DFT results

Task: estimate the rev-vdW-DF2 result for the band of the wag of CH2 bonded to C and O (the lower in wavenumber of 2 such; one mode per cell) at the reacting site after the step O-HfCl3* + glycol → O-HfCl2(OCH2CH2OH)* + HCl (earlier: HfCl4 binds at O-H and loses Cl as HCl) on (101) surface of α-cristobalite SiO2 with 4.9 Q³ silanols/nm² (cell area 1.6 nm²) (remark: not checked against measurements; the product may have lower forms).
Answer: infrared intensity per cell for polarization perpendicular to the surface 1.0 km/mol

Q: What does DFT-PBEsol give for the band of the symmetric N-H stretch of weakly hydrogen-bonded NH2 bonded to Hf and Si (the lower in wavenumber of 2 such; one mode per cell) at the reacting site after the step N-HfCl2(NH2)* + NH3 → N-HfCl(NH2)2* + HCl (earlier: HfCl4 binds at N-H and loses Cl as HCl, then NH3 replaces the grafted group's Cl with NH2, releasing HCl) on β-Si3N4(0001) surface terminated with 6.0 NH2 and 6.0 NH per nm² (cell area 1.5 nm²) (remark: not checked against measurements; the product may have lower forms; rough, from few k-points)?
A: The per-cell infrared absorption intensity summed over x and y in the surface plane is 24 km/mol.

Task: estimate the rev-vdW-DF2 result for the band of the bend of H bonded to two Si (mixed with the bend of SiH bonded to two Si; the higher in wavenumber of 2 such; one mode per cell) at the reacting site after the step H* + H* → H2(g) (with both atoms from the first of two neighbouring top atoms that aren't dimerised (SiH-H and SiH-H); each site atom also has an outer H) on H-covered Si(001)-2×1 (2.4 nm² cell) (remark: not checked against measurements; the product may have lower forms).
Answer: infrared intensity per cell for polarization perpendicular to the surface 0.9 km/mol